TaNbWSe5S [Cm] | r²SCAN+D3(BJ)-ATM (remark: doubtful: the average over energy may be far from the value at the Fermi level itself, and can even change the other way) | density of states N(E) averaged over approximately EF ± 0.4 eV: 0.315 states/eV per atom
ordered Ga0.5Al0.5 [No. 166], Sn on the Ga site (Sn_Ga), 25% Sn doping | RPBE (remark: doubtful: the k-mesh, or the interpolation on it, may be too coarse) | density of states N(E) averaged over approximately EF ± 0.4 eV: 0.409 states/eV per atom
Hf2Zr2C3N [No. 166], neutral O interstitial defect (O_i), 32 atoms/cell | r²SCAN | density of states N(E) averaged over approximately EF ± 0.4 eV: 0.168 states/eV per atom
ordered Zr0.25Ti0.75Si2 [No. 38], neutral Zr antisite on the Ti site (Zr_Ti) (site 1 of 2), 36 atoms/cell | GGA-PBE | density of states N(E) averaged over approximately EF ± 0.4 eV: 0.286 states/eV per atom
TaNbC [No. 156], neutral Nb-site vacancy (V_Nb), 27 atoms/cell | LDA | density of states N(E) averaged over approximately EF ± 0.4 eV: 0.499 states/eV per atom
LaGa2 [No. 191], neutral N interstitial defect (N_i), 24 atoms/cell | GGA-PBEsol | density of states N(E) averaged over approximately EF ± 0.4 eV: 0.465 states/eV per atom
NbPb2 [No. 180], Mo on the Nb site (Mo_Nb), 11.1% Mo doping | r²SCAN+rVV10 | density of states N(E) averaged over approximately EF ± 0.4 eV: 0.563 states/eV per atom
Mg2ZnAs2P4 [No. 111] | GGA-PBEsol | density of states N(E) averaged over approximately EF ± 0.4 eV: 0.269 states/eV per atom